With GGA-PBEsol, we obtain for Al₆Sb₅As (#6) (+3% strain along the [100] axis, no transverse cell relaxation) a mean distance to the nearest neighbour of 2.626 Å, a shortest distance from Al to its first shell of neighbours of 2.501 Å and a longest distance from Al to its first shell of neighbours of 2.756 Å. Calculations on Pb₂YNbO₆ (#225) (constrained to the Ba₂YNbO₆ lattice) with GGA-PBEsol yield a mean distance to the nearest neighbour of 2.211 Å and a mean distance from the Pb site to its 12 nearest neighbours of 2.980 Å. With GGA-PBEsol, we obtain for a freestanding sheet of VSe₂ a mean distance to the nearest neighbour of 2.460 Å, a height between the outermost atoms of 3.159 Å, a lattice constant a of 3.266 Å and a mean distance from the V site to its 6 nearest neighbours of 2.460 Å. With GGA-PBE, we obtain for ScPb₂TaO₆ (#38) (ε_biax = +4.5% in the (100) plane, all other strains zero) a mean distance to the nearest neighbour of 2.054 Å, a shortest distance from Sc to its first shell of neighbours of 2.062 Å and a longest distance from Sc to its first shell of neighbours of 2.337 Å. Calculations on KCrO₂ (#12) (ε_biax = +2% in the (100) plane, all other strains zero) with GGA-PBEsol yield a mean distance to the nearest neighbour of 2.186 Å, a shortest distance from O to its first shell of neighbours of 2.030 Å and a longest distance from O to its first shell of neighbours of 2.044 Å. With GGA-PBEsol, we obtain for Cd₄SeTe₃ (#160) (ε_biax = +3% in the (10-10) plane, all other strains zero) a mean distance to the nearest neighbour of 2.788 Å, a shortest distance from Cd to its first shell of neighbours of 2.691 Å and a longest distance from Cd to its first shell of neighbours of 2.880 Å. Calculations on W₂SSe₃ (#156) (ε_biax = +1.5% in the (0001) plane, all other strains zero) with PBE+D3(BJ) yield a mean distance to the nearest neighbour of 2.505 Å, a shortest distance from S to its first shell of neighbours of 2.431 Å and a longest distance from S to its first shell of neighbours of 2.431 Å. Calculations on In₃GaAl₂P₆ (#156) (shear strain of +3.38% between the [11-20] and [0001] directions) with GGA-PBEsol yield a mean distance to the nearest neighbour of 2.422 Å, a shortest distance from Al to its first shell of neighbours of 2.354 Å and a longest distance from Al to its first shell of neighbours of 2.433 Å. With GGA-PBE, we obtain for hcp Ag (#194) (ε_biax = +1.5% in the (0001) plane, all other strains zero) a mean distance to the nearest neighbour of 2.954 Å, a shortest distance from Ag to its first shell of neighbours of 2.954 Å and a longest distance from Ag to its first shell of neighbours of 2.977 Å. With GGA-PBE, we obtain for CoCrSi₂ (#4) (shear strain of +2.25% between the [001] and [010] directions) a mean distance to the nearest neighbour of 2.306 Å, a shortest distance from Co to its first shell of neighbours of 2.261 Å and a longest distance from Co to its first shell of neighbours of 2.898 Å. With GGA-PBE, we obtain for PdPt (#164) (constrained to the PdNi lattice) a mean distance to the nearest neighbour of 2.619 Å and a mean distance from the Pt site to its 12 nearest neighbours of 2.675 Å. Calculations on FeO (#131) (constrained to the CuO lattice) with GGA-PBE yield a mean distance to the nearest neighbour of 1.966 Å and a mean distance from the Fe site to its 4 nearest neighbours of 1.966 Å. With GGA-PBE, we obtain for EuCaMn₄P₄ (#10) (ε_biax = +1.6% in the (001) plane, all other strains zero) a mean distance to the nearest neighbour of 2.407 Å, a shortest distance from Ca to its first shell of neighbours of 2.932 Å and a longest distance from Ca to its first shell of neighbours of 2.945 Å. Calculations on ZrGeSi₄N₈ (#6) (ε_biax = -3.6% in the (001) plane, all other strains zero) with GGA-PBE yield a mean distance to the nearest neighbour of 1.739 Å, a shortest distance from N to its first shell of neighbours of 1.682 Å and a longest distance from N to its first shell of neighbours of 1.853 Å. Calculations on Sn₅SSeTe₃ (#107) (ε_biax = +3% in the (110) plane, all other strains zero) with GGA-PBE yield a mean distance to the nearest neighbour of 2.909 Å, a shortest distance from Se to its first shell of neighbours of 2.781 Å and a longest distance from Se to its first shell of neighbours of 3.550 Å. With r²SCAN, we obtain for WAl (Cmmm) (on the lattice of NbAl) a mean distance to the nearest neighbour of 2.818 Å and a mean distance from the W site to its 12 nearest neighbours of 2.875 Å. With GGA-PBEsol, we obtain for BaGa₂H₂ (#164) (remark: doubtful) a mean distance to the nearest neighbour of 1.879 Å. With GGA-PBE, we obtain for YGa₃N₄ (#65) (constrained to the YAl₃N₄ lattice) a mean distance to the nearest neighbour of 2.104 Å and a mean distance from the Ga site to its 6 nearest neighbours of 2.137 Å. Calculations on WMo₂ReS₈ (#25) (+1.5% strain along the [001] axis, no transverse cell relaxation) with PBE+D3(BJ) yield a mean distance to the nearest neighbour of 2.396 Å, a shortest distance from S to its first shell of neighbours of 2.375 Å and a longest distance from S to its first shell of neighbours of 2.453 Å. With PBE+D3(BJ), we obtain for W3MoSe6Te2 (Pmm2) (+3.6% shear strain between [010] and [001]) a mean distance to the nearest neighbour of 2.560 Å, a shortest distance from W to its first shell of neighbours of 2.517 Å and a longest distance from W to its first shell of neighbours of 2.699 Å. Calculations on HfSiO₄ (#115) with GGA-PBEsol (remark: doubtful) yield a mean distance to the nearest neighbour of 1.871 Å and a mean distance from the Si site to its 4 nearest neighbours of 1.812 Å. Calculations on SnGe₂SiO₈ (#6) (-4.5% strain along the [010] axis, no transverse cell relaxation) with GGA-PBEsol yield a mean distance to the nearest neighbour of 1.834 Å, a shortest distance from Si to its first shell of neighbours of 1.762 Å and a longest distance from Si to its first shell of neighbours of 1.809 Å. With GGA-PBE, we obtain for Ge₃Sn (#115) (ε_biax = +2% in the (100) plane, all other strains zero) a mean distance to the nearest neighbour of 2.596 Å, a shortest distance from Ge to its first shell of neighbours of 2.560 Å and a longest distance from Ge to its first shell of neighbours of 2.696 Å. Calculations on Li₂Nb₂O₃Se₃ (#146) (constrained to the Li₂Nb₂O₃S₃ lattice) with GGA-PBEsol yield a mean distance to the nearest neighbour of 2.118 Å and a mean distance from the Se site to its 4 nearest neighbours of 2.592 Å.